We ran HSE06 on a 2D slab of In6Te5S (remark: doubtful) and found that its CBM depth below vacuum is 3.82 eV. We ran GGA-PBEsol on a (11-20)-oriented ZnSiN2 surface (space group P3m1) (9.1 Å thick) and found that its CBM depth below vacuum is 4.10 eV. We ran r²SCAN on a (010) surface slab of KO3Cl (ca. 8 Å thick, outermost oxygen exchanged for selenium) and found that its CBM depth below vacuum is 3.33 eV. When a 2D slab of PbO (space group P4/nmm) (4 monolayers) is calculated with r²SCAN, the CBM depth below vacuum is 2.49 eV.